BCuHgSe4Zn [C2, monoclinic]; MACE-MPA-0 (machine-learned potential) (remark: doubtful: the cell and its end members may not have kept one structure); energy of mixing from CuHg2BSe4 and CuZn2BSe4 in the I-4 structure -7.936 meV/atom